Calculated properties

formula; space group; case; theory; remark; result
(001) orthorhombic Cs3H2F surface; Immm; 19.6 Å film; PBEsol; -; surface energy per unit area 0.23 J/m²
plumboselite (Pb3SeO5); -; sheet, 1 layer; HISS; -; calculated lowest direct bandgap 4.534 eV
tetragonal CoPd3Ni4 intermetallic; I4/mmm; (100) face, 5.5 Å film; r²SCAN; -; "average nearest-neighbor distance 2.490 angstrom; film thickness t from the outermost nuclear positions 3.904 angstrom; shortest interatomic contact 2.394 angstrom"
Zr3TaSe8; -; neutral Se vacancy (site 3 of 4) in a sheet, 36-atom cell; PBEsol; doubtful; vacuum work function 5.09 eV